First-principles data

According to DFT (r2SCAN), Ti6Sb2S in P-62m has an absolute value of the nuclear quadrupole coupling constant of sulfur of 3.25 MHz and a position of the highest-frequency peak in the sulfur NQR spectrum of 1.62 MHz. At the r2SCAN+U level, K3Cu2CoF9 in P4/mmm shows an absolute value of the nuclear quadrupole coupling constant of cobalt of 95.6 MHz and a position of the highest-frequency peak in the cobalt NQR spectrum of 20.5 MHz. At the DFT (r2SCAN) level, ordered Ta0.5Nb1.5Ni in Fmm2 shows an absolute value of the nuclear quadrupole coupling constant of nickel of 9.10 MHz and a position of the highest-frequency peak in the nickel NQR spectrum of 4.55 MHz. At the r2SCAN+U level, KNi(CO3)2 in R-3 shows an absolute value of the nuclear quadrupole coupling constant of oxygen of 6.50 MHz and a position of the highest-frequency peak in the oxygen NQR spectrum of 1.87 MHz.